formula  symmetry  case  theory  net spin moment [μB/atom]
InCo₂Y₂  No. 71  -  PBEsol  0.08
Pt₅Cr  No. 6  under uniaxial strain of +1.2% in the [010] direction  HSE06  0.00